## I4/m Ba2CaWO6(112) on I-42d CuInSe2(110)
r2SCAN+rVV10 results
ideal work of separation: 0.788 J m-2
minimum interfacial distance: 1.93 angstrom
interfacial dipole shift: -1.17 eV

## Pmn2_1 Cu2MgSiS4 (010)/P4_2/nmc ZrO2 (101) interface, lattice match 2
r2SCAN+rVV10 results
ideal work of separation: 0.760 J m-2
minimum interfacial distance: 2.02 angstrom
interfacial dipole shift: 0.637 eV

## Fm-3m Ag (100)/P4_32_12 SiO2 (100) interface, lattice match 4
r2SCAN+rVV10 results
minimum interfacial distance: 2.15 angstrom

## Fm-3m Li2Se (110) on a F-43m LiAlGe (110) substrate, lattice match 2
r2SCAN+rVV10 with HSE06 band edges results
valence band step from the substrate to the film: -2.64 eV
conduction band step from the substrate to the film: 0.708 eV

## R-3 YI3 (0001) on a P4/nmm TmOI (001) substrate
r2SCAN+rVV10 with HSE06 band edges results
remark: 4f levels left out
valence band step from the substrate to the film: -0.218 eV
conduction band step from the substrate to the film: -0.851 eV

## film of Pt (111) on SiO2 (110) (rutile type)
r2SCAN+rVV10 results
interfacial distance: 2.01 angstrom

## Pca2_1 Bi2MoO6 (110)/P4_2/mnm TiO2 (100) interface
r2SCAN+rVV10 results
ideal work of separation: 0.649 J m-2
minimum interfacial distance: 1.96 angstrom
interfacial dipole shift: -1.17 eV

## vertical WTeS/PtSeS heterostructure of monolayers
HSE06 with r2SCAN's spin-orbit shift results
calculated band gap E_g of the bottom layer: 2.11 eV
calculated band gap E_g of the top layer: 1.65 eV

## rhombohedral Zr3Y5N8 in #166
r2SCAN results
epitaxial strain on 4H-SiC(0001) at the optimal symmetry-conserving lattice match: 8.4 %
minimum matching area on 4H-SiC(0001) within 2% lattice mismatch: 156 Å²
misfit strain for the best simple symmetry-preserving match to 4H-SiC(0001): 8.4 %
strain ε of the best simple epitaxial fit to 4H-SiC(0001): 8.4 %

## double perovskite Ba2YBiO6 in Fm-3m
r2SCAN results
density: 6.97 g cm⁻³
formation energy with respect to competing phases: 7 meV per atom
E_coh: 5.42 eV/atom

## ZnIn2SnO6 in Ibca
G0W0 from r2SCAN, before the exciton results
calculated G0W0 band gap without excitonic effects: 2.98 eV

## Pn-3m Cu2O(110) on F-43m NbRuSb(110)
r2SCAN+rVV10 results
ideal work of separation: 2.38 J m-2
minimum interfacial distance: 2.05 angstrom
interfacial dipole shift: -0.586 eV